Calculated properties

With r²SCAN, we obtain for the (120) surface of Co4Rh (I4/m) a surface energy of 2.5 J/m².
Calculations on a (010)-oriented surface of O₄V₃ (P2/c, No. 13) with r²SCAN yield a surface energy of 1.4 J/m².
Calculations on the (11-2) surface of HfTi2O6 (C2/m) with r²SCAN (remark: perhaps lowered by a distortion) yield a surface energy of 1.0 J/m².
With r²SCAN, we obtain for the (110) surface of V3Zn2N (P4132) a surface energy of 2.6 J/m².
With r²SCAN, we obtain for a (101)-oriented surface of CrNaP₂S₆ (P2₁/c, No. 14) (remark: perhaps lowered by a distortion) a surface energy of 0.1 J/m².
Calculations on the (20-21) surface of Nb4Mn6NiBe (P-3m1) (no spin) with GGA-PBEsol yield a surface energy of 3.4 J/m².
Calculations on a (10-12)-oriented surface of AlMn₃Nb₂ (P6₃/mmc, No. 194) with r²SCAN yield a surface energy of 2.4 J/m².
With r²SCAN+U, we obtain for a (001)-oriented surface of Fe₆GaIn₃MnO₁₈Ti (Pnn2, No. 34) a surface energy of 1.4 J/m².
Calculations on a (001)-oriented surface of CuO₈RhS₂ (C2/m, No. 12) with r²SCAN yield a surface energy of 0.5 J/m².
Calculations on a (001)-oriented surface of Al₂Hf₃SiTa₂ (Cmcm, No. 63) with r²SCAN yield a surface energy of 2.5 J/m².
With r²SCAN, we obtain for a (100)-oriented surface of tetragonal calcium chloride a surface energy of 0.3 J/m².
With r²SCAN, we obtain for the (101) surface of LiCo2MoN4 (I-42m) a surface energy of 1.1 J/m².
With r²SCAN, we obtain for a (011)-oriented surface of CoNi₂Si₃V₃ (Pnma, No. 62) a surface energy of 2.5 J/m².
Calculations on the (110) surface of W5Si3 (I4/mcm) with r²SCAN yield a surface energy of 2.4 J/m².
With r²SCAN, we obtain for a (0001)-oriented surface of Co₃Ni₄Pd (R-3m, No. 166) a surface energy of 2.0 J/m².
With r²SCAN+rVV10, we obtain for a (110)-oriented surface of Li₂SnTe₃ (Cmc2₁, No. 36) a surface energy of 0.4 J/m².